## Ag2LaSn2Y(0001) slab (space group P3m1), terminated by La over Sn and, on the other side, terminated by Ag over Sn
r2SCAN results
mean surface energy: 1.21 J/m²
mean tensile surface stress averaged over directions: 0.7 N/m

## Ni4GeSi3 (space group Pm), (10-1) surface, ending in half a plane of Si over Ge and, on the other side, ending in half a plane of Si over Si and Ni
r2SCAN results
mean surface energy: 1.85 J/m²
mean tensile surface stress averaged over directions: 1.7 N/m

## Mn5Si2(001) slab (space group P4_12_12), terminated by MnSi over 2 Mn, MnSi and 2 Mn
r2SCAN results
mean surface energy: 1.75 J/m²
mean tensile surface stress averaged over directions: 0.3 N/m

## cubic lanthanum titanium trioxide(210) slab, terminated by LaO over TiO2 and, on the other side, terminated by TiO2 over LaO
r2SCAN results
mean surface energy: 1.36 J/m²
mean tensile surface stress averaged over directions: 1.9 N/m

## P4Ti7(20-1) slab (space group C2/m), terminated by Ti over P and, on the other side, terminated by P over Ti
r2SCAN results
mean surface energy: 1.95 J/m²
mean tensile surface stress averaged over directions: 0.9 N/m

## V6SiSb (space group Pm-3), (110) surface, ending in SiSb over V and, on the other side, ending in V over V and 2 V
r2SCAN results
mean surface energy: 2.45 J/m²
mean tensile surface stress averaged over directions: 3.3 N/m

## SrLaRh4 (space group F-43m), (110) surface, ending in 2 Rh over SrLaRh2 and, on the other side, ending in SrLaRh2 over 2 Rh
r2SCAN results
mean surface energy: 1.59 J/m²
mean tensile surface stress averaged over directions: 1.3 N/m

## Ca9Sn3N2 (space group P-3m1), (10-11) surface, ending in Ca6N2 over Ca and, on the other side, ending in Ca over CaSn3
r2SCAN results
mean surface energy: 0.83 J/m²
mean tensile surface stress averaged over directions: 0.0 N/m

## Zr4GeSi (space group P4/mcc), (100) surface, ending in Ge over Zr and, on the other side, ending in Zr over Zr and Si
r2SCAN results
mean surface energy: 2.41 J/m²
mean tensile surface stress averaged over directions: 2.1 N/m

## antiperovskite IrMn3N(111) slab (space group Pm-3m), terminated by N over Mn3Ir and, on the other side, terminated by Mn3Ir over N
r2SCAN results
mean surface energy: 1.99 J/m²
mean tensile surface stress averaged over directions: 1.4 N/m

## Ag3PdSc4(001) slab (space group P4/mmm), terminated by Ag over Sc, Ag, Sc and Ag and, on the other side, terminated by Sc over Pd
r2SCAN results
mean surface energy: 1.36 J/m²
mean tensile surface stress averaged over directions: 1.4 N/m

## InMnNi2(100) slab (space group Fm-3m), terminated by 2 Ni over MnIn and, on the other side, terminated by MnIn over 2 Ni
r2SCAN results
mean surface energy: 1.90 J/m²
mean tensile surface stress averaged over directions: 2.1 N/m

## La16Ni8O33 (space group I-4), (103) surface, ending in 5 O (out of 9 O) over O and O and, on the other side, ending in 4 O (out of 9 O) over O
r2SCAN results
mean surface energy: 1.20 J/m²
mean tensile surface stress averaged over directions: 0.2 N/m

## Zr4SbAsP2 (space group P-6m2), (0001) surface, ending in Zr over P, Zr and As and, on the other side, ending in Sb over Zr
r2SCAN results
mean surface energy: 2.02 J/m²
mean tensile surface stress averaged over directions: 3.9 N/m

## NiPtSb4 (space group P2/m), (001) surface, ending in Sb over Ni and, on the other side, ending in Sb over Pt
r2SCAN results
mean surface energy: 0.88 J/m²
mean tensile surface stress averaged over directions: 0.8 N/m

## Pd2Si2Tb(101) slab (space group I4/mmm), terminated by Pd over Si and, on the other side, terminated by Tb over Pd
r2SCAN results
mean surface energy: 1.67 J/m²
mean tensile surface stress averaged over directions: 0.8 N/m